DFT results

r²SCAN+SOC gives Ba substituting for Ca (4-fold site) in Ca5Ga3 (space group Fmmm) (1 in 20) (remark: doubtful: it includes the strain energy of another functional's geometry) an energy of substitution of 0.38 eV.

optB88-vdW predicts that Na replacing Zr in CrB-type AlZr (1 of 12 replaced) (remark: doubtful: it includes the strain energy of another functional's geometry) has an energy of substitution of 2.15 eV.

N12 gives Al replacing Ga in CGa2V3 (space group No. 213) (1 of 8 replaced) (remark: doubtful: it includes the strain energy of another functional's geometry) an energy of substitution of 0.11 eV.

SCAN+rVV10 gives Pd substituting for Si in Ti3C2Si (space group P63/mmc) (1 in 8) (remark: doubtful: it includes the strain energy of another functional's geometry) an energy of substitution of 0.70 eV.

AM05 predicts that Ni replacing Si in O3SiZn (space group No. 72) (1 of 8 replaced) (remark: doubtful: it includes the strain energy of another functional's geometry) has an energy of substitution of 8.41 eV.

hybrid DFT (HSE06) gives Lu substituting for Sc in ScRhCu4 (space group F-43m) (1 in 4) an energy of substitution of -0.03 eV.

hybrid DFT (HSE06) gives Nb replacing vanadium in B2V2Zr (space group No. 139) (1 of 10 replaced) an energy of substitution of 0.76 eV.

DFT (r2SCAN) predicts that Cl replacing F in F6MnTi (space group No. 225) (1 of 24 replaced) has an energy of substitution of 2.41 eV.

MACE-MPA-0 (machine-learned potential) predicts that As substituting for Nb in Nb3S4 (space group P63/m) (1 in 12) has an energy of substitution of 3.26 eV.

DFT (r2SCAN) predicts that As substituting for Se (site 2 of 2) in InAlSe2 (space group Cc) (1 in 16) (remark: doubtful: it relaxed to a cell whose proportions differ from the given one's by over 8%) has an energy of substitution of 1.74 eV.

DFT (LDA) predicts that I replacing Te (site 2 of 2) in GeLa6S2Te3 (space group No. 12) (1 of 9 replaced) (remark: doubtful: it includes the strain energy of another functional's geometry) has an energy of substitution of 0.16 eV.

DFT (PBEsol) gives Zr replacing Ti (site 2 of 3) in Co4MoTi5 (space group No. 123) (1 of 20 replaced) an energy of substitution of 0.40 eV.